Simulation summary

## Mo(110) on litharge-type SnO(001)
r²SCAN+rVV10 results
interfacial spacing d: 2.40 Å

## In0.875Ga0.125As/In0.8125Al0.1875As0.5625P0.4375 on InAs(001)
HSE06+SOC results
conduction-band offset (In0.8125Al0.1875As0.5625P0.4375 minus In0.875Ga0.125As): 0.441 eV
valence-band offset (In0.875Ga0.125As minus In0.8125Al0.1875As0.5625P0.4375): 0.179 eV
theoretical E_g(In0.875Ga0.125As): 0.256 eV
theoretical E_g(In0.8125Al0.1875As0.5625P0.4375): 0.877 eV

## cubic NiAl(111) on top of orthorhombic AgCuS(100)
r²SCAN+rVV10 results
shortest nearest-neighbor distance across the interface: 2.20 Å
interface dipole (ID): -0.411 eV

## cubic BaO(100) on zinc-blende BeTe(100), fit 2
r²SCAN+rVV10 with HSE06 band edges results
valence-band offset (BaO minus BeTe): -2.18 eV
conduction-band offset (BaO minus BeTe): -1.34 eV

## NiAl(110) on rhombohedral perovskite-type LaAlO3(10−10)
r²SCAN+rVV10 results
interfacial spacing d: 1.74 Å

## orthorhombic SrZrO3(001) on top of tetragonal AgInS2(110)
r²SCAN+rVV10 results
work of separation W_sep: 1.19 J/m2
shortest nearest-neighbor distance across the interface: 2.11 Å
interface dipole (ID): -1.08 eV

## Pnma MoO3(100) on I-42d CaGeN2(001), fit 2
r²SCAN+rVV10 with HSE06 band edges results
valence-band offset (MoO3 minus CaGeN2): -2.23 eV
conduction-band offset (MoO3 minus CaGeN2): -3.03 eV

## Ag(111) on litharge-type SnO(001)
r²SCAN+rVV10 results
remark: this method failed a lab check: a work of adhesion's change between two substrates
work of separation W_sep: 0.820 J/m2
W_ad (capped at 2γ_metal): 0.822 J/m2
contact angle: 110 degrees

## P6422 TaSi2(10-10) on I-4 BAsO4(100)
r²SCAN+rVV10 results
remark: this method failed a lab check: work of separation
work of separation W_sep: 2.36 J/m2

## rock-salt MgO(100) contacted by 1T-PdTe2(0001)
r²SCAN+rVV10 with HSE06 band edges results
remark: this method failed a lab check: a barrier's change between two metals on one substrate
Schottky barrier height for electrons: 4.62 eV
Schottky barrier height for holes: 2.07 eV

## hexagonal Ru(10-11) on top of monoclinic Y2SiO5(11-1), fit 2
r²SCAN+rVV10 results
remark: this method failed a lab check: work of separation
work of separation W_sep: 1.36 J/m2

## tetragonal Ta2Si(101) on top of monoclinic HfS3(001)
r²SCAN+rVV10 results
remark: this method failed a lab check: work of separation
work of separation W_sep: 1.93 J/m2

## triclinic CaGe2O5(100) on top of SiO2(110) (I-42d)
r²SCAN+rVV10 results
shortest nearest-neighbor distance across the interface: 1.62 Å
interface dipole (ID): -0.487 eV

## rhombohedral CdCl2(0001) on top of hexagonal WSe2(0001), fit 2
r²SCAN+rVV10 results
work of separation W_sep: 0.234 J/m2
shortest nearest-neighbor distance across the interface: 3.48 Å
interface dipole (ID): -0.0304 eV

## SnO on GaS
r²SCAN+rVV10 results
binding energy between the layers: 10.6 meV/Å²
vdW gap width: 3.84 Å
interfacial dipole shift: 0.0304 eV

## RuTa gate on a-SiO2
r²SCAN with HSE06 band edges results
remark: a learned potential made the glass; doubtful
Schottky barrier height for holes: 5.10 eV